Compound & System & Theory & Remark & Result \\
\hline
non-crystalline SiO$_{2}$ with 4.1 surface OH groups per square nanometer & reaction [C4H10O3P]* + Ru(chd)(CO)3 → [C4H10O3P]Ru(chd)(CO)2* + CO (Ru(chd)(CO)3 = tricarbonyl(1,3-cyclohexadiene)ruthenium) at a full inhibitor layer of butylphosphonic acid (bound by BuPO3H2 + OH* → PC4H10O3* + H2O; 3.4 per nm²), less one molecule per cell,, A = 1.45 nm², P = 10 Pa & transition-state theory on ωB97M-V//r2SCAN+rVV10 & not checked against measurements; one patch of a glass that a learned potential made; the slab has a lower form; with estimated vibrations & Arrhenius activation energy of desorption of the gaseous product (250 °C) 0.18 eV; log10 of the rate constant of desorption of the gaseous product in s⁻¹ (250 °C) 11.7 \\
non-crystalline HfO$_{2}$ with 6.7 surface OH groups per square nanometer & reaction Ru(tmm)(CO)3 → Ru(tmm)(CO)2* + CO (Ru(tmm)(CO)3 = tricarbonyl(trimethylenemethane)ruthenium), A = 1.19 nm², P = 10 Pa & transition-state theory on ωB97M-V//r2SCAN+rVV10 & not checked against measurements; one patch of a glass that a learned potential made; with estimated vibrations & Arrhenius activation energy of desorption of the gaseous product (250 °C) 0.33 eV; log10 of the rate constant of desorption of the gaseous product in s⁻¹ (250 °C) 10.7 \\
amorphous Si$_{3}$N$_{4}$ functionalized with fluorine at 4.3 atoms/nm² and NH at 4.3 groups/nm² & reaction N-H* + MoCl5 → N-MoCl4* + HCl, A = 1.16 nm², P = 10 Pa & transition-state theory on r2SCAN+rVV10 & not checked against measurements; its edge-sharing tetrahedra may be unusually reactive; one patch of a glass that a learned potential made; the slab has a lower form & Arrhenius activation energy of desorption of the gaseous product (250 °C) 0.34 eV; log10 of the prefactor of desorption of the gaseous product in s⁻¹ (250 °C) 14.8; log10 of the rate constant of desorption of the gaseous product in s⁻¹ (250 °C) 11.5 \\